compound	symmetry	system	theory	incorporated O content x (atoms/f.u.)
BaSn3O4	P-62c, no. 190	element: O	the filling of voids (r2SCAN)	3
Ti3MoC3	Cmcm, no. 63	element: O	the filling of voids (a learned potential's choice of filling)	1